Simulation summary

| Compound | Case | Method | Remark | Result |
|---|---|---|---|---|
| bare RuAl(110) | surface Ru atom (bonded to H, 6 Al and 4 Ru, and to C and N of the adsorbate; 0.2 Å above the adsorbate-free surface's top heavy atom) beside reacted Ta(NMe2)5 (split into C8H24N4Ta (on Al and Ru), C2H5N (on Al and Ru) and H (on Ru)), coverage 1.00 per nm² | r2SCAN ΔSCF on r2SCAN+rVV10 geometries | its lab check passed, but had no case like this; other products may be lower | Ru 3d5/2 core-level shift with respect to the substrate line 0.96 eV; ΔBE_initial(Ru 3d5/2) vs. substrate peak 0.77 eV; final-state contribution to the Ru 3d5/2 core-level shift relative to the substrate peak 0.19 eV |
| bare Ru(0001) surface | reaction HfCp(NMe2)3 → Hf(C5H5)(NMe2)2* + NMe2* (HfCp(NMe2)3 = (cyclopentadienyl)tris(dimethylamido)hafnium) at a full inhibitor layer of butanethiol (bound by BuSH → C4H9S* + ½ H2; 5.7 per nm²), less one molecule per cell,, surface cell area 1.57 nm² | optB88-vdW//r2SCAN+rVV10 | not checked against measurements; from a constrained structure, not a true saddle | transition-state energy referenced to the reactants at infinite separation 4.28 eV; E_TS − E_IS, with the adsorbed state as initial state (IS) 5.21 eV; increase in TS energy caused by the inhibitor, relative to the uninhibited surface, each at its best site 5.99 eV |
| aqueous cleavage of the Si-H bond of Si(SiH3)(NH2)(OH)-H (a cluster model of silicon with nitrogen) by OH⁻ | 1 M etchant, 3 more waters treated explicitly, associative channel | ωB97M-V/SMD//B3LYP-D4 | this method missed its lab check; the change with temperature is unreliable | largest free energy barrier at 80 °C measured from the reactants or any preceding minimum 50.7 kJ/mol; log10 of the Eyring rate constant per bond (s⁻¹) at 80 °C and 1 M etchant 5.4 |
| gaseous GeS2 | name: germanium disulfide | binary-encounter-Bethe (BEB) theory on Hartree-Fock orbitals with an ωB97M-V threshold | not checked against measurements | rate coefficient for ionization by electron impact (Maxwell–Boltzmann distribution, k_BT_e = 2 eV) 4.1e-16 m³/s; rate coefficient for ionization by electron impact (Maxwell–Boltzmann distribution, k_BT_e = 3 eV) 3.2e-15 m³/s; rate coefficient for ionization by electron impact (Maxwell–Boltzmann distribution, k_BT_e = 5 eV) 1.9e-14 m³/s; rate coefficient for ionization by electron impact (Maxwell–Boltzmann distribution, k_BT_e = 10 eV) 8.8e-14 m³/s |